formula & space group & functional & remark & magnetic moment per atom [Bohr magnetons per atom] \\
\hline
rhombohedral Cu3 F12 Fe1 K3 & R$\bar{3}$ & r2SCAN & - & 0.00 \\
rhombohedral Al1 O9 P3 & R$\bar{3}$ & r2SCAN+rVV10 & - & 0.00 \\
rhombohedral Ca1 O6 Os2 & R32 & r2SCAN & - & 0.00 \\
cubic Co1 Nb1 O6 Sr2 & Fm$\bar{3}$m & r2SCAN+rVV10 & - & 0.00 \\
tetragonal Na1 Tl3 & I4/mmm & r2SCAN & - & 0.00 \\
Dy2CuO4 & I4/mmm & r2SCAN & 4f moments left out & 0.00 \\
monoclinic Cd(OH)Cl·2H$_2$O & Cm & r2SCAN+rVV10 & - & 0.00 \\
monoclinic Co1 Ir1 La2 O6 & P2$_1$/c & r2SCAN+U & - & 0.40 \\
tetragonal Co4 Mn1 Se4 & P$\bar{4}$2m & r2SCAN & - & 0.56 \\
cubic Cl3 Na1 & Pa$\bar{3}$ & r2SCAN & - & 0.00 \\
MoBe2C2 & P-3m1 & PBE & - & 0.00 \\
hexagonal Ba1 Se2 & P6$_3$/mmc & HSE06+D3 & - & 0.00 \\
hexagonal B1 Ba1 F1 Mg1 O3 & P$\bar{6}$c2 & HSE06 & - & 0.00 \\
rhombohedral Ca2 Ni1 O6 W1 & R3 & r2SCAN+U & - & 0.00 \\
TiTaFe3Si & P63mc & r2SCAN & - & 0.00 \\
orthorhombic Al1 Ni4 Si1 & Pmc2$_1$ & r2SCAN & - & 0.00 \\